Computed values

Task: estimate the rMS-RPBEl result for the B_C defect (next to 6 V) in trigonal VTaCSi (P-3m1, no. 164) (on 1 of 8 sublattice sites).
Answer: DOS within ~0.4 eV of E_F 0.408 states/eV per atom

Task: estimate the r2SCAN+D4 result for the Zn_Li defect in rhombohedral LiSbF6 (R-3, no. 148) (on 1 of 4 sublattice sites).
Answer: substitution energy E_sub 3.7 eV

Task: estimate the TASK result for the Ir_Hf defect in 1T-HfS2 (P-3m1, no. 164) (on 1 of 9 sublattice sites).
Answer: total spin magnetic moment of the cell 1 Bohr magnetons and maximum local spin moment 0.412 Bohr magnetons

Q: What does HSE give for the neutral v_Pd defect in tetragonal CoPdZn6 (P4/mmm, no. 123) (32-site supercell, all Δμ = 0 relative to the elemental phases) (remark: doubtful: it includes the strain energy of another functional's geometry)?
A: The ΔE_f is 1.8 eV.

Q: What does rev-vdW-DF2 give for the (0001) surface of hexagonal RhAl3 (P63/mmc, no. 194) (7.7 Å thick film) (remark: doubtful: it includes the strain energy of another functional's geometry)?
A: The γ_surf is 1.5 J m⁻².

Q: What does r²SCAN give for the (100) surface of tetragonal W2IrRh (I4/mmm, no. 139) (9.7 Å thick film)?
A: The DOS within ~0.2 eV of E_F is 0.728 states/eV per atom.

Q: What does GGA-PBEsol give for a neutral Ir vacancy in MgTiIrRh (F-43m) (32-atom cell)?
A: The DOS within ~0.4 eV of E_F is 0.349 states/eV per atom.

Task: estimate the GGA-PBEsol result for ScNiAl2 (Cmcm).
Answer: DOS within ~0.2 eV of E_F 0.428 states/eV per atom

Task: estimate the r²SCAN result for the (11-20) surface of hexagonal HfSi2 (P6222, no. 180) (10.6 Å thick film).
Answer: γ_surf 1.8 J m⁻²

Q: What does revM11 give for the neutral H_i defect in rhombohedral KNa2YI6 (R3, no. 146) (30-atom simulation cell)?
A: The calculated largest gap near E_F is 6.852 eV, the calculated energy separation between the highest filled and lowest empty states is 6.852 eV, the total spin magnetic moment of the cell is 1 Bohr magnetons and the maximum local spin moment is 0.258 Bohr magnetons.

Q: What does HSE give for the neutral Au_Sb defect in hexagonal BaAuSb (P63/mmc, no. 194) (24-atom simulation cell)?
A: The calculated energy separation between the highest filled and lowest empty states is 0.000 eV.

Task: estimate the r²SCAN result for the neutral Fe_Mg defect in cubic MgFe2 (Fd-3m, no. 227) (24-atom simulation cell).
Answer: DOS within ~0.4 eV of E_F 0.769 states/eV per atom, spin polarisation near the Fermi level -56.68 %, total spin magnetic moment of the cell 43.9 Bohr magnetons and maximum local spin moment 3.111 Bohr magnetons

Q: What does HISS+SOC give for orthorhombic CsGaH4 (Pnma, no. 62)?
A: The calculated E_g^dir is 6.620 eV.

Q: What does TM give for Ti substituting for Ta in AlB2-type TaB2 (P6/mmm) (1 in 8)?
A: The DOS within ~0.4 eV of E_F is 0.303 states/eV per atom.

Task: estimate the HISS result for a neutral Cu-on-Au antisite (next to 1 Cu, 4 In and 3 Sn) in Au2CuIn2Sn (R3m) (24-atom cell).
Answer: DOS within ~0.4 eV of E_F 0.291 states/eV per atom

Q: What does r2SCAN+rVV10 give for the (001) surface of LiFeSn2O6 (C2/c) (11.0 Å film) (remark: not the ground state)?
A: The conduction band minimum below the vacuum level is 5.5 eV.

Task: estimate the TM result for the (100) surface of tetragonal BaPdP (I41md, no. 109) (10.9 Å thick film) (remark: doubtful: it includes the strain energy of another functional's geometry).
Answer: γ_surf 1.0 J m⁻²

Q: What does GGA-PBEsol give for the Ga_Fe defect in tetragonal FeIrO4 (I41md, no. 109) (on 1 of 4 sublattice sites) (remark: doubtful)?
A: The substitution energy E_sub is -0.9 eV.

Task: estimate the GGA-PBEsol result for orthorhombic Y2Cu4Al3Ga (Amm2, no. 38).
Answer: cell volume per atom 17 Å³/atom

Q: What does LDA give for trigonal Ti2Sn3S6Se4 (P3m1, no. 156)?
A: The calculated energy separation between the highest filled and lowest empty states is 0.015 eV.

Task: estimate the GGA-PBEsol result for the (110) surface of LaYRuCu (F-43m) (7.3 Å film).
Answer: DOS within ~0.2 eV of E_F 0.711 states/eV per atom

Task: estimate the GGA-PBEsol result for Pd substituting for Bi (site 2 of 2) in rhombohedral BaBiO3 (R-3) (1 in 8).
Answer: substitution energy E_sub 1.7 eV

Task: estimate the r²SCAN result for V4SeS3 (Pm) (remark: doubtful: two programs disagree under PBEsol).
Answer: extinction coefficient k at 589 nm 2.931

Q: What does SevenNet-l3i5 (machine-learned potential) give for the neutral v_Sc defect in tetragonal ScPd2Ni (P4/mmm, no. 123) (32-site supercell, all Δμ = 0 relative to the elemental phases)?
A: The ΔE_f is 3.7 eV.

Q: What does LDA+U give for Hf2Ti4SiGeO16 (Immm)?
A: The electron effective mass is 1.22 m_e.

Task: estimate the SOGGA result for the (010) surface of orthorhombic Ti6WIr5 (Cmmm, no. 65) (6.4 Å thick film).
Answer: work function φ 4.5 eV

Q: What does GGA-PBEsol give for the Fe_Ni defect in cubic ZrNiBi (F-43m, no. 216) (on 1 of 8 sublattice sites)?
A: The substitution energy E_sub is -0.3 eV.

Task: estimate the EAM (force field) result for Ti4NiAl7 (Immm) (remark: without LO-TO splitting).
Answer: highest Γ-point phonon frequency 302 cm⁻¹

Q: What does vdW-DF-C09 give for the (110) surface of tetragonal CrRh8 (I4/mmm, no. 139) (11.3 Å thick film)?
A: The work function φ is 4.9 eV.

Task: estimate the r²SCAN result for the (100) surface of monoclinic Hf2CoSn (P21/m, no. 11) (16.3 Å thick film).
Answer: DOS within ~0.2 eV of E_F 0.689 states/eV per atom

Task: estimate the GGA-PBEsol result for hexagonal Ca5Ir3O12 (P-62m, no. 189).
Answer: cell volume per atom 12 Å³/atom

Task: estimate the r²SCAN result for a neutral Tl vacancy in TlIO4 (I41/a) (24-atom cell).
Answer: mean outward NN displacement Δr around the defect 0.083 Å and maximum host-atom displacement Δr_max 0.214 Å